DFT results

HSE06 (relaxed in HSE06) run on low-density a-InGaZnO4 (5.53 g/cm³) with interstitial F, fluoride site at q = -1, bond lengths F–Zn 1.92 and 2.02 Å, F–In 2.39 Å, EF at the CBM, relative to ½F2 (remark: a learned potential made the glass; not checked against measurements; one site in one model) finished: formation energy (charge -1) = -3.48 eV
r2SCAN+rVV10//rev-vdW-DF2 run on CH2C(O)CHCCHC adsorbed on Rh(111) (remark: the same calculation in rev-vdW-DF2 missed its lab check; the slab's lower magnetic state isn't used) finished: formation energy (against CH4(g), H2O(g) and H2(g)) = 6.55 eV
optB88-vdW//rev-vdW-DF2 run on Mo(C2H4)F5 adsorbed on Mo(110) (remark: the same calculation in rev-vdW-DF2 missed its lab check; some starts fell apart, so it may be short-lived) finished: formation energy (against Mo(s), CH4(g), HF(g) and H2(g)) = -3.12 eV
rev-vdW-DF2 run on CH3C(C)C(CH3)O adsorbed on Ru(0001) (remark: this method missed its lab check) finished: formation energy (against CH4(g), H2O(g) and H2(g)) = 3.44 eV
HISS run on interstitial F in amorphous In-Ga-Zn oxide (In:Ga:Zn = 2:1:1), at a site where it rests at charge -1 as a fluoride ion, with F bonded to In at 2.15 Å, Zn at 2.23 Å, In at 2.24 Å, Fermi level at the conduction band minimum, against ½F2 (remark: a learned potential made the glass; not checked against measurements; one site in one model) finished: formation energy (charge -1) = -3.64 eV
RPBE//rev-vdW-DF2 run on CH3CH(CH2)NCHCNC(CH2)CH2/Ni(111) (remark: the same calculation in rev-vdW-DF2 missed its lab check) finished: formation energy (against CH4(g), NH3(g) and H2(g)) = 12.15 eV
rev-vdW-DF2 run on N(CH3)2 adsorbed on Si-terminated tetragonal MoSi2(112) precovered with 1.6 N(CH3)2 per nm², 1.24 nm² cell (remark: this method missed its lab check on clean surfaces) finished: formation energy (against CH4(g), NH3(g) and H2(g)) = 0.77 eV, change in adsorption energy from the clean surface (positive if weaker) = 0.14 eV
DFT-r2SCAN run on +2 charged peroxide defect (self-trapped holes) in amorphous indium gallium zinc oxide (In:Ga:Zn = 1:1:2), on atoms at most a few Å from an O site at the VB maximum, starting bond distances to Ga/Zn/Zn = 1.84/1.91/1.97 Å, EC − EF = 0, ref. perfect film (remark: a learned potential made the glass; not checked against measurements, and a related check on crystals missed; one site in one model; the holes would rather be in the valence band) finished: formation energy (charge +2) = 3.11 eV